C8H8BrNO2 in P21, no. 4, sheared by +6.75% between the [100] and [010] axes
functional: r2SCAN+D3(BJ)
theoretical energy gap: 2.6 eV